Q: What does WC give for NbW3Se8 (Imm2, orthorhombic)?
A: The DOS within ~0.4 eV of EF is 0.286 states/eV per atom.

Q: What does LDA give for HfZr2Pt4Ge4 (Immm, orthorhombic) (on the lattice of HfZr2Ni4Ge4)?
A: The calculated energy band gap is 0.0 eV.

Q: What does BEEF-vdW give for TiNi2Zn (P4/mmm, tetragonal)?
A: The DOS within ~0.2 eV of EF is 0.847 states/eV per atom and the average electron speed at the Fermi level is 3.048 10⁵ m/s.

Q: What does r2SCAN give for RuIr8 (I4/mmm, tetragonal) (-3% uniaxial strain along [100])?
A: The volume per atom is 14 A^3/atom.